First-principles data

polar orthorhombic HfO2 (#29), O_i defect, spin magnetic moments of 1 and 0 μB in charge states -1 and -2, respectively / HISS (remark: one charge is never the lowest (negative U)) / generalized coordinate change ΔQ, charge states -1/-2: 3.68 amu^½ Å / largest single-atom relaxation between charge states -1 and -2: 0.28 Å